Computed values

crystal  symmetry  case  method  nearest-neighbor Nb-O distance (charge state +1) [Å]  Δr(Nb) from the lattice site, q = +1 [Å]  nearest-neighbor Nb-O distance (charge state 0) [Å]  Δr(Nb) from the lattice site, q = 0 [Å]
ZrSiO4  I41/amd  Nb on Zr's site  DD-RSH-CAM  2.05  0.00  2.14  0.00